We ran r2SCAN+rVV10//rev-vdW-DF2 on the reaction NiCl* → Ni* + Cl* on Al/Ni-terminated NiAl(110) precovered with 6.4 CH per nm² (0.94 nm² cell) (remark: this method puts whole depositions too far uphill; the surface itself rearranges; the layer rearranges into a lower form than its reference; the layer has a lower arrangement that the search missed) and found that its reaction energy (each species adsorbed separately) is -0.06 eV.